DFT results

1. CoPTe (P213, #198): HSE mean electron mass 1.47 m_e
2. Li2TeI6 (R-3, #148): MGGAC (remark: doubtful) mean electron mass 2.43 m_e
3. LiLa2TaO6 (R-3, #148): GGA-PBEsol (remark: doubtful) mean electron mass 1.87 m_e
4. Ba2AgSbO6 (I4/m): DFT-LDA mean electron mass 2.14 m_e
5. BaAgSbSe3 (P21/m): HLE17 mean electron mass 0.35 m_e
6. Ti2FePtSb2 (I-42d, #122): DFT-LDA (remark: doubtful) mean electron mass 0.64 m_e
7. KTiO6I (P312, #149): GGA-PBEsol mean electron mass 0.77 m_e
8. HfS2 (R-3m, #166), free-standing 2D crystal, 4-layer: DFT-LDA mean electron mass 0.42 m_e